First-principles data

| compound | symmetry | theory | density of states within about 0.2 eV of the Fermi energy [states/eV per atom] |
|---|---|---|---|
| LiCdSn intermetallic | #194 | PBE | 0.387 |